Calculations on Mg2Pb3S3Se2 (R-3m) with mTASK yield a calculated Eg^dir of 2.364 eV.

With DFT (PBEsol), we obtain for SnBa3S4 (P4/mmm) a calculated Eg^dir of 0.893 eV.

Calculations on SbGaO3 (Cm) with DFT-LDA yield a calculated Eg^dir of 3.097 eV.

With HSE06 hybrid DFT, we obtain for HgZn3SSe3 (Pm) a calculated Eg^dir of 1.576 eV and a median photon energy of the optical transitions of 6.388 eV.

Calculations on AlGaSe3 (Cmc21) ((010) biaxial strain, ε = +1.2%) with r2SCAN+D3(BJ) yield a calculated Eg^dir of 2.178 eV.

Calculations on AlMgNO (Pmc21) with HSE06 hybrid DFT yield a calculated Eg^dir of 4.653 eV and a direction-averaged hole mass mh (harmonic mean) of 1.388 m_e.

With rVV10, we obtain for C10H8Br2Cl2N2Pd (P-1) a calculated Eg^dir of 2.316 eV.

With PBEsol0, we obtain for ZrGeO4 (Cmmm) a calculated Eg^dir of 3.488 eV.

With HSE06 hybrid DFT, we obtain for PtSn2HfS8 (P3m1) ((0001) in-plane biaxial strain of +3.6%, no out-of-plane cell relaxation) a calculated Eg^dir of 2.089 eV and a median photon energy of the optical transitions of 5.241 eV.

Calculations on C13H12N2O2 (P-1) ((001) in-plane biaxial strain of +2.4%, no out-of-plane cell relaxation) with DFT-LDA yield a calculated Eg^dir of 2.249 eV.

With HSE06 hybrid DFT, we obtain for WCl6 (P-31m) a calculated Eg^dir of 2.549 eV.

With HSE06 hybrid DFT, we obtain for Bi3Sr4Li4Sb (I4mm) (+1.5% strain applied along the [100] axis) a calculated Eg^dir of 1.200 eV, a direction-averaged hole mass mh (harmonic mean) of 0.210 m_e, an elastic strain energy of 1.139 meV per atom and a longitudinal stress in uniaxial tension (+) or compression (−) of 0.827 GPa.